Relaxed structures from a DFT study of these cases:
- bis(ethylcyclopentadienyl)ruthenium adsorbed on a full inhibitor layer of (3-aminopropyl)triethoxysilane (bound by APTES → SiC9H22NO3* + H*; 1.7 per nm²) on amorphous Si3N4 with 4.3 NH2 and 4.3 NH per nm²
- the reaction N-H* + Ru(EtCp)2 → N-Ru(EtCp)* + EtCpH (Ru(EtCp)2 = bis(ethylcyclopentadienyl)ruthenium) at a full inhibitor layer of (3-aminopropyl)triethoxysilane (bound by APTES → SiC9H22NO3* + H*; 1.7 per nm²) on amorphous Si3N4 with 4.3 NH2 and 4.3 NH per nm²
- the reaction [C9H21NO3Si]H* + Ru(EtCp)2 → [C9H21NO3Si]Ru(EtCp)* + EtCpH (Ru(EtCp)2 = bis(ethylcyclopentadienyl)ruthenium) at a full inhibitor layer of (3-aminopropyl)triethoxysilane (bound by APTES → SiC9H22NO3* + H*; 1.7 per nm²) on amorphous Si3N4 with 4.3 NH2 and 4.3 NH per nm²
- bis(ethylcyclopentadienyl)ruthenium adsorbed on a full inhibitor layer of (3-aminopropyl)triethoxysilane (bound by APTES → SiC9H22NO3* + H*; 1.7 per nm²), less one molecule per cell, on amorphous Si3N4 with 4.3 NH2 and 4.3 NH per nm²
- the reaction N-H* + Ru(EtCp)2 → N-Ru(EtCp)* + EtCpH (Ru(EtCp)2 = bis(ethylcyclopentadienyl)ruthenium) at a full inhibitor layer of (3-aminopropyl)triethoxysilane (bound by APTES → SiC9H22NO3* + H*; 1.7 per nm²), less one molecule per cell, on amorphous Si3N4 with 4.3 NH2 and 4.3 NH per nm²
- the reaction [C9H21NO3Si]H* + Ru(EtCp)2 → [C9H21NO3Si]Ru(EtCp)* + EtCpH (Ru(EtCp)2 = bis(ethylcyclopentadienyl)ruthenium) at a full inhibitor layer of (3-aminopropyl)triethoxysilane (bound by APTES → SiC9H22NO3* + H*; 1.7 per nm²), less one molecule per cell, on amorphous Si3N4 with 4.3 NH2 and 4.3 NH per nm²

They can include metastable forms and reference structures, such as a clean host or a free molecule. Learned potentials proposed many of the starting structures, and made any amorphous part.

A slab (C32H92N48O6RuSi33), relaxed in r2SCAN+rVV10 with the first 39 atoms held:
212
Lattice="10.7284 0 0 0.5929 10.8538 0 0 0 32.5" pbc="T T F"
H 2.188 4.547 6
H 5.754 2.33 6.18
H 10.494 4.261 6.169
H 3.997 7.335 6.398
H 6.981 8.052 6.418
H 3.483 2.948 6.589
H 6.258 10.457 6.727
H 5.228 4.859 6.786
Si 1.007 4.577 6.898
H 1.956 8.568 7.009
H 10.335 1.802 7.179
N 3.734 6.919 7.282
Si 5.192 1.868 7.478
N 3.711 2.662 7.536
N 8.811 6.255 7.483
H 2.967 10.382 7.474
N 5.474 0.144 7.553
H 8.732 0.884 7.606
H 11.187 8.916 7.608
N 0.959 6.191 7.706
Si 7.428 7.49 7.714
N 8.138 0.096 7.828
Si 4.791 5.75 7.882
Si 2.231 7.385 7.867
N 10.335 8.554 8.019
N 1.193 3.546 8.275
Si 10.277 6.88 8.401
N 3.258 10.443 8.433
Si 10.619 2.415 8.501
N 6.178 6.616 8.522
Si 6.697 0.455 8.707
N 6.376 2.136 8.839
Si 2.889 3.427 8.774
Si 9.291 9.658 8.783
Si 8.696 4.95 8.914
N 7.897 8.588 8.904
N 9.094 3.269 8.985
N 3.942 4.813 9.137
N 2.371 7.853 9.543
N 0.518 1.162 9.541
Si 2.229 0.786 9.608
Si 3.467 9.245 9.619
Si 7.533 3.026 9.803
N 9.797 5.963 9.786
N 7.268 4.74 9.886
N 3.067 2.231 10.001
N 4.947 8.6 10.006
Si 6.604 8.92 10.008
Si 6.412 6.189 10.216
N 7.005 10.537 10.334
N 9.515 10.702 10.281
Si 10.435 0.338 10.835
Si 3.953 4.988 10.847
N 3.309 10.52 10.81
Si 2.018 7.014 11.123
N 5.02 6.198 11.248
N 6.916 7.636 11.158
N 2.338 5.273 11.307
N 0.845 9.656 11.27
N 8.059 2.551 11.383
Si 10.078 5.757 11.444
H 1.84 9.63 11.425
Si 8.323 10.43 11.487
N 4.629 3.651 11.614
Si 4.754 7.869 11.627
Si 3.612 2.331 11.661
N 0.432 7.043 11.735
N 10.578 4.135 11.819
H 7.3 2.615 12.058
N 3.046 7.921 12.21
N 8.991 8.906 12.2
N 10.472 1.307 12.284
Si 9.553 2.79 12.274
Si 10.677 8.618 12.271
Si 4.094 10.535 12.335
N 4.47 1.071 12.42
H 5.251 3.801 12.401
Si 1.481 4.178 12.41
N 8.795 6.101 12.53
Si 7.945 7.576 12.534
N 2.164 2.581 12.601
N 5.129 9.188 12.712
H 6.086 9.527 12.75
N 7.141 0.258 12.967
H 8.34 5.339 13.016
Si 1.212 1.238 13.3
N 2.733 10.59 13.399
Si 5.755 1.106 13.573
Si 2.42 8.86 13.648
H 8.26 10.712 13.739
N 0.701 8.779 13.82
N 6.137 2.74 13.945
N 9.078 3.125 13.92
N 1.41 4.792 14.039
N 7.095 7.573 14.025
H 7.106 2.997 14.149
H 1.141 5.77 14.092
H 6.257 8.122 14.144
H 9.665 3.853 14.315
H 9.199 2.313 14.518
H 5.494 3.277 14.511
H 2.269 4.686 14.566
H 11.086 8.171 14.555
N 0.788 1.59 14.935
H 7.671 7.62 14.859
H 5.618 10.172 14.914
N 5.303 0.285 15.026
H 3.861 7.522 14.983
N 3.142 8.226 15.06
H 9.949 10.442 15.138
H 0.79 2.572 15.185
H 9.271 5.822 15.221
H 3.812 1.76 15.409
H 1.332 1.066 15.609
C 4.389 0.981 15.939
H 7.914 1.473 15.949
H 1.037 6.825 15.873
H 8.448 9.866 15.903
H 6.94 5.721 16.042
C 9.397 10.385 16.082
H 3.643 0.275 16.316
C 9.062 5.954 16.288
C 2.507 8.318 16.366
H 1.868 9.208 16.378
H 7.794 4.231 16.469
O 9.032 7.367 16.53
C 8.553 0.913 16.635
H 5.972 2.192 16.69
C 7.745 5.308 16.655
C 1.67 7.087 16.727
H 9.5 1.443 16.756
H 9.887 5.494 16.842
H 2.347 6.236 16.864
O 10.207 9.644 17.001
C 5.127 1.635 17.102
H 3.264 8.47 17.145
H 3.658 3.212 17.221
H 4.856 5.31 17.532
H 8.036 0.869 17.594
Si 9.939 8.176 17.646
H 5.558 0.852 17.736
H 7.505 5.474 17.708
H 0.771 2.25 17.769
H 1.235 3.961 17.767
C 4.241 2.584 17.912
C 0.803 7.29 17.978
H 6.118 7.618 18.028
H 9.532 3.674 18.217
C 4.627 5.987 18.34
H 7.608 9.453 18.312
C 0.87 3.141 18.403
H 0.561 6.327 18.444
H 4.86 3.285 18.485
O 2.548 0.421 18.632
C 5.301 7.214 18.606
H 1.365 7.831 18.744
H 11.266 10.78 18.865
C 10.263 3.494 19.008
O 9.179 8.316 19.089
H 2.618 9.368 19.064
Si 3.082 1.873 19.16
C 3.605 5.815 19.325
C 8.028 9.148 19.281
O 1.821 2.896 19.442
H 2.926 4.978 19.398
C 2.53 10.348 19.533
H 8.471 0.165 19.607
H 9.894 2.678 19.633
H 7.774 4.151 19.555
H 10.334 4.391 19.627
C 4.698 7.8 19.761
H 7.28 8.532 19.783
C 1.083 10.685 19.806
C 8.349 10.37 20.112
C 3.641 6.942 20.211
H 4.966 8.747 20.206
H 6.84 0.086 20.298
Ru 5.545 5.875 20.318
H 0.396 0.764 20.367
C 7.274 4.548 20.423
H 0.609 9.888 20.384
H 3.107 10.311 20.466
O 3.838 1.681 20.594
H 5.708 3 20.838
H 8.364 6.467 20.795
H 1.889 7.878 20.954
C 6.182 3.934 21.103
C 7.587 5.774 21.089
H 8.772 10.081 21.075
H 1.524 5.407 21.233
C 2.695 7.235 21.333
H 2.246 1.597 21.926
C 3.288 1.935 21.885
C 2.076 5.997 21.967
H 6.619 8.739 21.98
H 3.285 3.016 22.061
H 3.22 7.828 22.09
C 5.819 4.785 22.189
C 6.683 5.926 22.192
H 2.854 5.355 22.385
H 8.249 8.244 22.432
H 4.12 0.142 22.736
H 1.384 6.271 22.765
C 7.223 8.334 22.794
C 4.124 1.218 22.92
H 5.157 1.567 22.888
H 5.037 4.599 22.91
C 6.683 6.987 23.248
H 5.662 7.1 23.626
H 7.221 9.054 23.613
H 3.727 1.399 23.921
H 7.282 6.627 24.095

A slab (C32H92N48O6RuSi33), relaxed in r2SCAN+rVV10 with the first 39 atoms held:
212
Lattice="10.7284 0 0 0.5929 10.8538 0 0 0 32.5" pbc="T T F"
H 2.188 4.547 6
H 5.754 2.33 6.18
H 10.494 4.261 6.169
H 3.997 7.335 6.398
H 6.981 8.052 6.418
H 3.483 2.948 6.589
H 6.258 10.457 6.727
H 5.228 4.859 6.786
Si 1.007 4.577 6.898
H 1.956 8.568 7.009
H 10.335 1.802 7.179
N 3.734 6.919 7.282
Si 5.192 1.868 7.478
N 3.711 2.662 7.536
N 8.811 6.255 7.483
H 2.967 10.382 7.474
N 5.474 0.144 7.553
H 8.732 0.884 7.606
H 11.187 8.916 7.608
N 0.959 6.191 7.706
Si 7.428 7.49 7.714
N 8.138 0.096 7.828
Si 4.791 5.75 7.882
Si 2.231 7.385 7.867
N 10.335 8.554 8.019
N 1.193 3.546 8.275
Si 10.277 6.88 8.401
N 3.258 10.443 8.433
Si 10.619 2.415 8.501
N 6.178 6.616 8.522
Si 6.697 0.455 8.707
N 6.376 2.136 8.839
Si 2.889 3.427 8.774
Si 9.291 9.658 8.783
Si 8.696 4.95 8.914
N 7.897 8.588 8.904
N 9.094 3.269 8.985
N 3.942 4.813 9.137
N 2.371 7.853 9.543
N 0.518 1.161 9.541
Si 2.229 0.786 9.608
Si 3.468 9.245 9.619
Si 7.533 3.025 9.802
N 9.795 5.964 9.787
N 7.269 4.739 9.888
N 3.065 2.232 10.002
N 4.949 8.599 10.003
Si 6.605 8.921 10.008
Si 6.413 6.189 10.216
N 7.003 10.538 10.335
N 9.511 10.703 10.283
Si 10.433 0.337 10.834
Si 3.952 4.988 10.847
N 3.311 10.521 10.81
Si 2.017 7.012 11.116
N 5.021 6.197 11.247
N 6.917 7.636 11.158
N 2.336 5.272 11.303
N 0.844 9.654 11.266
N 8.056 2.545 11.382
Si 10.076 5.757 11.446
H 1.84 9.628 11.417
Si 8.318 10.435 11.492
N 4.624 3.652 11.62
Si 4.758 7.868 11.624
Si 3.607 2.332 11.664
N 0.432 7.043 11.732
N 10.574 4.134 11.818
H 7.298 2.612 12.057
N 3.049 7.92 12.198
N 8.991 8.911 12.203
N 10.469 1.303 12.284
Si 9.551 2.786 12.272
Si 10.678 8.617 12.269
Si 4.096 10.536 12.334
N 4.467 1.074 12.427
H 5.245 3.802 12.408
Si 1.479 4.176 12.407
N 8.797 6.105 12.537
Si 7.946 7.579 12.535
N 2.158 2.576 12.603
N 5.132 9.189 12.708
H 6.087 9.53 12.749
N 7.125 0.253 12.978
H 8.349 5.343 13.03
Si 1.207 1.233 13.305
N 2.735 10.587 13.4
Si 5.745 1.112 13.588
Si 2.427 8.856 13.632
H 8.252 10.71 13.746
N 0.709 8.773 13.815
N 9.071 3.113 13.916
N 6.137 2.745 13.953
N 1.425 4.796 14.032
N 7.094 7.575 14.024
H 7.111 2.99 14.148
H 1.236 5.792 14.089
H 6.271 8.139 14.171
H 9.62 3.871 14.309
H 9.216 2.31 14.522
H 5.506 3.281 14.535
H 2.256 4.607 14.58
H 11.096 8.168 14.552
N 0.769 1.576 14.935
H 3.851 7.461 14.915
H 7.663 7.527 14.863
H 5.61 10.192 14.95
N 3.178 8.205 15.022
N 5.28 0.31 15.054
H 9.907 10.375 15.083
H 0.725 2.554 15.194
H 3.779 1.783 15.405
H 7.368 5.436 15.379
H 1.294 1.065 15.632
H 1.042 6.81 15.832
C 4.336 0.999 15.947
H 9.835 5.425 15.88
H 8.438 9.737 15.86
H 7.896 1.354 16.006
C 9.383 10.264 16.038
H 3.573 0.289 16.281
C 2.54 8.276 16.324
H 1.892 9.157 16.331
H 7.825 4.033 16.355
C 7.746 5.124 16.354
C 9.102 5.722 16.642
C 8.54 0.763 16.662
C 1.709 7.039 16.67
O 9.037 7.158 16.662
H 9.487 1.286 16.806
H 5.873 2.222 16.776
H 2.379 6.178 16.756
O 10.238 9.483 16.879
H 7.037 5.421 17.127
H 3.284 8.427 17.114
C 5.022 1.644 17.151
H 3.456 3.139 17.265
H 4.734 5.455 17.283
H 8.026 0.672 17.621
H 9.467 5.349 17.605
Si 10.004 8.071 17.645
H 6.104 7.724 17.741
H 5.451 0.858 17.785
C 4.095 2.57 17.955
C 0.89 7.219 17.955
C 4.619 6.099 18.143
H 1.375 10.04 18.248
H 7.739 9.389 18.296
H 0.675 6.247 18.415
C 5.346 7.303 18.386
H 4.69 3.325 18.483
O 1.94 0.797 18.569
H 1.477 7.758 18.703
H 7.401 3.748 18.811
H 10.533 2.262 19.023
C 2.064 10.38 19.019
O 9.331 8.316 19.118
H 2.906 9.681 19.066
Si 2.993 1.836 19.245
H 10.509 4.026 19.157
C 3.714 5.896 19.229
H 3.03 5.067 19.34
C 8.128 9.075 19.275
H 8.659 6.015 19.649
C 4.878 7.847 19.625
H 8.518 0.091 19.712
C 10.511 3.095 19.727
C 7.228 4.277 19.737
H 7.386 8.41 19.722
O 2.205 3.105 19.924
Ru 5.763 5.866 19.968
H 5.197 8.777 20.077
C 8.356 10.288 20.146
C 7.897 5.46 20.177
C 3.867 6.981 20.151
H 7.423 10.85 20.243
H 10.693 0.324 20.34
H 9.585 3.052 20.303
O 3.875 1.056 20.399
C 1.347 10.426 20.351
H 0.872 9.461 20.543
H 5.637 3.044 20.71
C 0.979 3.051 20.651
C 6.293 3.9 20.749
H 2.003 7.454 21.022
H 8.69 9.995 21.145
H 2.032 10.64 21.174
H 0.949 2.154 21.279
H 0.971 3.914 21.323
C 3.022 7.23 21.362
C 7.383 5.823 21.462
H 8.447 7.636 21.677
C 3.816 1.332 21.797
C 6.388 4.852 21.811
H 2.769 5.127 21.819
H 3.38 8.132 21.869
H 3.796 2.417 21.963
H 5.938 1.143 22.142
H 2.885 0.927 22.212
C 2.969 6.063 22.343
C 7.889 6.945 22.314
H 5.627 10.484 22.293
H 6.057 8.081 22.381
C 5.002 0.704 22.489
H 5.822 4.826 22.729
H 3.928 5.955 22.849
H 8.618 6.537 23.027
H 2.192 6.215 23.096
C 6.8 7.687 23.077
H 4.93 0.854 23.569
H 7.216 8.516 23.654
H 6.28 7.026 23.774

A slab (C32H92N48O6RuSi33), relaxed in r2SCAN+rVV10 with the first 39 atoms held:
212
Lattice="10.7284 0 0 0.5929 10.8538 0 0 0 32.5" pbc="T T F"
H 2.188 4.547 6
H 5.754 2.33 6.18
H 10.494 4.261 6.169
H 3.997 7.335 6.398
H 6.981 8.052 6.418
H 3.483 2.948 6.589
H 6.258 10.457 6.727
H 5.228 4.859 6.786
Si 1.007 4.577 6.898
H 1.956 8.568 7.009
H 10.335 1.802 7.179
N 3.734 6.919 7.282
Si 5.192 1.868 7.478
N 3.711 2.662 7.536
N 8.811 6.255 7.483
H 2.967 10.382 7.474
N 5.474 0.144 7.553
H 8.732 0.884 7.606
H 11.187 8.916 7.608
N 0.959 6.191 7.706
Si 7.428 7.49 7.714
N 8.138 0.096 7.828
Si 4.791 5.75 7.882
Si 2.231 7.385 7.867
N 10.335 8.554 8.019
N 1.193 3.546 8.275
Si 10.277 6.88 8.401
N 3.258 10.443 8.433
Si 10.619 2.415 8.501
N 6.178 6.616 8.522
Si 6.697 0.455 8.707
N 6.376 2.136 8.839
Si 2.889 3.427 8.774
Si 9.291 9.658 8.783
Si 8.696 4.95 8.914
N 7.897 8.588 8.904
N 9.094 3.269 8.985
N 3.942 4.813 9.137
N 2.371 7.853 9.543
N 0.519 1.158 9.535
Si 2.23 0.787 9.606
Si 3.467 9.245 9.619
Si 7.532 3.025 9.801
N 9.796 5.964 9.787
N 7.269 4.739 9.887
N 3.063 2.233 10.004
N 4.948 8.602 10.006
Si 6.604 8.923 10.008
Si 6.413 6.19 10.217
N 7.007 10.539 10.334
N 9.516 10.699 10.279
Si 10.437 0.331 10.829
Si 3.951 4.99 10.847
N 3.309 10.523 10.809
Si 2.018 7.014 11.122
N 5.02 6.198 11.248
N 6.913 7.641 11.16
N 2.335 5.272 11.303
N 0.848 9.652 11.276
N 8.055 2.541 11.378
Si 10.073 5.759 11.448
H 1.843 9.629 11.428
Si 8.324 10.434 11.489
N 4.622 3.653 11.619
Si 4.76 7.871 11.63
Si 3.607 2.333 11.666
N 0.432 7.041 11.738
N 10.57 4.136 11.827
H 7.296 2.616 12.053
N 3.05 7.92 12.209
N 8.997 8.911 12.198
N 10.473 1.303 12.27
Si 9.549 2.781 12.267
Si 10.682 8.615 12.28
Si 4.092 10.539 12.333
N 4.468 1.075 12.428
H 5.258 3.801 12.394
Si 1.477 4.179 12.409
N 8.788 6.106 12.531
Si 7.947 7.586 12.533
N 2.157 2.58 12.607
N 5.13 9.197 12.712
H 6.085 9.542 12.744
N 7.13 0.251 12.973
H 8.35 5.348 13.038
Si 1.202 1.235 13.296
N 2.73 10.591 13.397
Si 5.757 1.124 13.58
Si 2.428 8.858 13.647
H 8.242 10.696 13.746
N 0.711 8.758 13.833
N 6.165 2.755 13.927
N 9.068 3.085 13.915
N 1.419 4.801 14.033
N 7.105 7.606 14.027
H 7.14 3.005 14.118
H 1.168 5.783 14.077
H 6.303 8.202 14.166
H 9.665 3.792 14.332
H 9.173 2.256 14.494
H 5.531 3.316 14.477
H 11.093 8.126 14.548
H 2.276 4.681 14.562
H 7.715 7.628 14.838
N 0.747 1.566 14.927
H 5.477 10.28 14.941
H 3.916 7.564 14.972
N 5.309 0.341 15.064
N 3.186 8.255 15.055
H 0.774 2.534 15.221
H 9.701 5.536 15.177
H 9.859 10.354 15.294
H 7.243 5.655 15.524
H 1.218 0.983 15.604
H 3.549 1.412 15.629
C 4.527 1.104 16.038
H 1.286 6.642 15.958
H 8.353 9.736 16.009
H 7.7 1.324 16.061
C 9.302 5.818 16.154
O 9.37 7.253 16.21
C 9.279 10.284 16.221
H 5.072 2.025 16.277
H 7.903 4.212 16.303
C 7.89 5.304 16.329
H 1.819 9.152 16.334
C 2.551 8.336 16.359
C 8.36 0.803 16.76
C 1.852 7.05 16.799
H 9.271 1.388 16.902
H 9.963 5.38 16.914
H 2.616 6.301 17.041
H 3.27 8.611 17.141
H 4.46 10.213 17.097
O 10.076 9.57 17.178
C 4.276 0.345 17.337
H 7.469 5.624 17.285
Si 10.003 7.989 17.549
H 7.839 0.73 17.717
H 2.366 1.28 17.674
H 5.23 0.175 17.85
H 7.017 3.163 18.024
C 0.933 7.296 18
H 7.334 8.527 18.035
C 3.299 1.116 18.231
H 3.704 2.12 18.427
H 3.554 4.457 18.427
H 0.773 6.379 18.578
H 5.047 6.697 18.565
H 1.416 8 18.684
O 9.062 7.69 18.853
C 7.746 8.229 19.01
H 1.051 2.642 19.117
C 7.143 3.293 19.087
H 10.45 0.494 19.209
C 3.898 4.933 19.334
H 8.433 5.131 19.25
C 4.696 6.117 19.406
H 7.122 7.418 19.396
H 9.432 1.922 19.463
H 8.39 10.206 19.58
C 7.889 4.332 19.734
O 2.761 9.814 19.689
Si 2.83 0.442 19.891
C 10.246 1.33 19.883
H 5.965 1.579 19.94
C 7.757 9.402 19.963
C 0.738 2.202 20.074
C 6.586 2.45 20.098
H 6.746 9.79 20.109
Ru 5.79 4.463 20.315
H 2.679 7.901 20.391
H 11.124 8.963 20.644
O 1.835 1.497 20.66
H 0.51 3.035 20.747
C 3.638 4.492 20.669
H 9.908 0.927 20.84
C 4.927 6.404 20.788
C 2.551 8.912 20.784
O 4.118 0.277 20.886
H 3.069 3.614 20.949
H 8.153 9.094 20.934
H 9.172 6.598 21.051
C 7.8 4.133 21.152
H 5.474 7.251 21.177
C 6.99 2.974 21.365
C 1.177 9.078 21.399
H 3.336 9.062 21.536
C 4.279 5.398 21.577
H 7.659 6.846 21.917
H 1.07 10.061 21.858
C 8.647 6.386 21.984
H 4.487 1.893 22.113
C 4.251 0.826 22.197
C 8.512 4.889 22.23
H 1.023 8.316 22.166
H 6.74 2.569 22.335
H 9.512 4.451 22.345
H 6.294 0.169 22.387
H 3.301 0.74 22.735
H 9.196 6.865 22.796
C 5.348 0.086 22.926
H 5.695 9.879 23.015
C 4.19 5.364 23.068
H 7.994 4.709 23.177
H 2.07 5.827 23.158
H 3.118 7.238 23.3
H 4.091 4.326 23.399
H 5.122 5.744 23.497
C 3.008 6.189 23.584
H 5.482 0.495 23.929
H 2.933 6.138 24.671

A slab (C18H74N48O6Si33), relaxed in r2SCAN+rVV10 with the first 39 atoms held:
179
Lattice="10.7284 0 0 0.5929 10.8538 0 0 0 30" pbc="T T F"
H 2.188 4.547 6
H 5.754 2.33 6.18
H 10.494 4.261 6.169
H 3.997 7.335 6.398
H 6.981 8.052 6.418
H 3.483 2.948 6.589
H 6.258 10.457 6.727
H 5.228 4.859 6.786
Si 1.007 4.577 6.898
H 1.956 8.568 7.009
H 10.335 1.802 7.178
N 3.734 6.919 7.282
Si 5.192 1.868 7.478
N 3.711 2.662 7.536
N 8.811 6.255 7.483
H 2.967 10.382 7.474
N 5.474 0.144 7.553
H 8.732 0.884 7.606
H 11.187 8.916 7.608
N 0.959 6.191 7.706
Si 7.428 7.49 7.714
N 8.138 0.096 7.828
Si 4.791 5.75 7.882
Si 2.231 7.385 7.867
N 10.335 8.554 8.019
N 1.193 3.546 8.275
Si 10.277 6.88 8.401
N 3.258 10.443 8.433
Si 10.619 2.415 8.501
N 6.178 6.616 8.522
Si 6.697 0.455 8.707
N 6.376 2.136 8.839
Si 2.889 3.427 8.774
Si 9.291 9.658 8.783
Si 8.696 4.95 8.914
N 7.897 8.588 8.904
N 9.094 3.269 8.985
N 3.942 4.813 9.137
N 2.371 7.853 9.543
N 0.517 1.16 9.54
Si 2.228 0.785 9.608
Si 3.466 9.246 9.62
Si 7.534 3.025 9.803
N 9.799 5.962 9.785
N 7.268 4.739 9.886
N 3.062 2.231 10
N 4.948 8.602 10.006
Si 6.603 8.921 10.008
Si 6.412 6.189 10.216
N 7.007 10.538 10.335
N 9.517 10.699 10.281
Si 10.437 0.335 10.836
Si 3.951 4.991 10.847
N 3.308 10.522 10.811
Si 2.018 7.015 11.124
N 5.02 6.198 11.248
N 6.913 7.638 11.158
N 2.337 5.274 11.31
N 0.847 9.654 11.278
N 8.057 2.55 11.384
Si 10.077 5.756 11.444
H 1.842 9.631 11.433
Si 8.326 10.429 11.487
N 4.622 3.652 11.611
Si 4.759 7.871 11.629
Si 3.607 2.332 11.66
N 0.431 7.042 11.736
N 10.578 4.135 11.822
H 7.299 2.645 12.058
N 3.049 7.923 12.209
N 8.994 8.905 12.2
N 10.473 1.305 12.282
Si 9.553 2.787 12.274
Si 10.68 8.615 12.279
Si 4.094 10.536 12.337
N 4.47 1.074 12.42
H 5.272 3.792 12.377
Si 1.48 4.179 12.415
N 8.789 6.098 12.521
Si 7.947 7.575 12.53
N 2.162 2.581 12.605
N 5.132 9.191 12.715
H 6.087 9.534 12.753
N 7.145 0.255 12.969
H 8.341 5.335 13.014
Si 1.209 1.236 13.304
N 2.732 10.59 13.401
Si 5.768 1.127 13.557
Si 2.423 8.858 13.648
H 8.262 10.71 13.742
N 0.706 8.764 13.831
N 6.155 2.773 13.879
N 9.082 3.118 13.922
N 1.409 4.786 14.047
N 7.103 7.571 14.026
H 7.117 3.018 14.128
H 1.173 5.771 14.109
H 6.284 8.146 14.158
H 9.703 3.811 14.33
H 5.499 3.32 14.421
H 9.16 2.293 14.509
H 11.09 8.133 14.548
H 2.252 4.635 14.588
H 7.707 7.613 14.841
N 0.776 1.583 14.937
N 5.32 0.369 15.047
H 3.911 7.565 14.983
H 5.659 10.246 14.982
N 3.154 8.227 15.056
H 3.738 1.784 15.225
H 0.764 2.563 15.194
H 9.135 5.636 15.157
H 9.994 10.51 15.197
H 1.309 1.06 15.62
C 4.339 1.107 15.857
H 8.495 9.836 15.874
H 7.82 1.429 16.05
H 1.293 6.671 16.019
C 9.411 10.389 16.116
C 9.11 5.912 16.213
H 3.621 0.406 16.289
H 6.962 6.032 16.324
O 9.334 7.328 16.25
H 1.841 9.189 16.341
C 2.561 8.364 16.375
H 5.823 2.49 16.531
C 8.48 0.875 16.721
H 7.631 4.443 16.713
H 9.937 5.39 16.71
H 3.322 3.319 16.833
C 7.783 5.52 16.83
H 9.392 1.452 16.886
C 1.848 7.096 16.862
C 4.986 1.936 16.963
O 10.218 9.638 17.033
H 2.602 6.345 17.13
H 3.319 8.657 17.113
Si 10.002 8.11 17.542
C 3.988 2.912 17.607
H 7.954 0.758 17.67
H 5.424 1.263 17.709
H 0.821 4.049 17.663
H 0.451 2.331 17.884
H 7.755 5.76 17.894
H 7.542 9.193 17.946
H 4.513 3.778 18.027
C 0.889 7.34 18.037
C 0.583 3.283 18.415
H 9.206 3.715 18.467
H 0.66 6.395 18.544
O 2.498 0.723 18.573
H 1.363 7.963 18.803
O 9.025 8.029 18.851
C 7.78 8.731 18.914
Si 2.97 2.235 18.994
H 11.303 10.739 18.97
H 6.995 7.997 19.122
H 2.821 9.628 19.068
C 10.047 3.641 19.159
O 1.671 3.181 19.333
C 2.65 10.606 19.524
H 10.155 4.597 19.676
H 8.625 10.504 19.793
H 9.811 2.875 19.899
C 1.187 10.776 19.873
C 7.828 9.787 19.996
H 6.88 10.329 20.045
O 3.873 2.203 20.349
H 0.423 0.876 20.377
H 3.279 10.66 20.421
H 0.86 9.974 20.54
H 8.02 9.33 20.968
C 3.404 2.351 21.688
H 2.435 1.852 21.81
H 3.247 3.415 21.893
H 4.563 0.699 22.435
H 5.391 2.26 22.497
C 4.428 1.764 22.63
H 4.112 1.89 23.667
